trigonal MoP (P3m1) by LDA -> electronic density of states near the Fermi level (within about 0.4 eV) 0.408 states/eV per atom
hexagonal InSc₃N₂ (P6₃/mmc), C_N center, 1 in 12 by HISS (remark: doubtful) -> electronic density of states near the Fermi level (within about 0.4 eV) 0.258 states/eV per atom
Ti4Mo4C3N5 (P3m1), W substituting for Mo (site 2 of 4), 25% W by GGA-PBEsol -> electronic density of states near the Fermi level (within about 0.4 eV) 0.491 states/eV per atom
Y4ZnSe3 (I4/mmm) by HISS -> electronic density of states near the Fermi level (within about 0.4 eV) 0.343 states/eV per atom
InAl5N3P3 (P3m1), O substituting for N (site 1 of 3), 1 in 12 by HSE -> electronic density of states near the Fermi level (within about 0.4 eV) 0.106 states/eV per atom
tetragonal SnTaTi₂ (P4₂/mmc), Ta_Sn× center, 32-atom cell by HSE -> electronic density of states near the Fermi level (within about 0.4 eV) 0.938 states/eV per atom
V5B2C (I4/mcm) by HSE -> electronic density of states near the Fermi level (within about 0.4 eV) 0.319 states/eV per atom
tetragonal NiRhCa₂Ge₂ (P4̄m2), Pt_Rh center, 1 in 4 by v2-sregTM -> electronic density of states near the Fermi level (within about 0.4 eV) 0.764 states/eV per atom
tetragonal Ti₅Sb₃ (I4/mcm) by LDA -> electronic density of states near the Fermi level (within about 0.4 eV) 1.039 states/eV per atom
monoclinic Mo₅W₅Nb₂ (C2/m) by HISS -> electronic density of states near the Fermi level (within about 0.4 eV) 0.305 states/eV per atom
Sr10Bi4O3 (I4/mmm), neutral Sr vacancy (site 2 of 4), 34-atom cell by HSE (remark: doubtful) -> electronic density of states near the Fermi level (within about 0.4 eV) 0.264 states/eV per atom
monoclinic PtCoGe₂ (P2₁/m) by r²SCAN -> electronic density of states near the Fermi level (within about 0.4 eV) 0.273 states/eV per atom
triclinic Sn₃InPt₂Sr₂ (P1) by GGA-PBEsol -> electronic density of states near the Fermi level (within about 0.4 eV) 0.368 states/eV per atom
HfPd9Sn2 (P4/mmm), As substituting for Sn, 1 in 4 by LDA -> electronic density of states near the Fermi level (within about 0.4 eV) 0.336 states/eV per atom
tetragonal NiPt₄Sr₂Ge₃ (P4̄m2), Ga_Pt center (site 2 of 3), 12.5% Ga by HSE -> electronic density of states near the Fermi level (within about 0.4 eV) 0.487 states/eV per atom
hexagonal Ga₂Mo₂C (P6₃/mmc), Zn_Mo center, 1 in 16 by GGA-PBEsol -> electronic density of states near the Fermi level (within about 0.4 eV) 0.384 states/eV per atom
trigonal Sn₃Zn₆Sr₂ (P31m) by HISS+SOC -> electronic density of states near the Fermi level (within about 0.4 eV) 0.181 states/eV per atom
hexagonal Ni₆LaGe₄ (P6̄m2) by optB88-vdW -> electronic density of states near the Fermi level (within about 0.4 eV) 0.597 states/eV per atom
orthorhombic Ta₅Si₃ (Fmmm), Sn_Si center (site 1 of 3), 1 in 12 by r²SCAN -> electronic density of states near the Fermi level (within about 0.4 eV) 0.340 states/eV per atom
cubic Fe₃Sr₄LiO₁₂ (Im3̄m), Oᵢ× center, 40-atom cell by HSE -> electronic density of states near the Fermi level (within about 0.4 eV) 0.107 states/eV per atom, DOS spin polarization near EF 20.59 %, highest spin moment of any atom 3.173 μB
CaNb2Pt2 (Fmmm) by HSE -> electronic density of states near the Fermi level (within about 0.4 eV) 0.736 states/eV per atom
tetragonal Ga₂Ru₄Sc₃Hf₃ (I4/mmm) by TM -> electronic density of states near the Fermi level (within about 0.4 eV) 0.306 states/eV per atom
monoclinic Ni₂Co₇Y₃ (C2/m), V_Ni× center, 36-atom cell by GGA-PBEsol (remark: doubtful: it relaxed to a cell whose proportions differ from the given one's by over 8%) -> electronic density of states near the Fermi level (within about 0.4 eV) 1.225 states/eV per atom, DOS spin polarization near EF -48.66 %, cell spin magnetic moment 22.81 μB, highest spin moment of any atom 1.282 μB
tetragonal La₈Ge₅As (I4̄), V_La× center (site 1 of 2), 28-atom cell by r²SCAN -> electronic density of states near the Fermi level (within about 0.4 eV) 0.508 states/eV per atom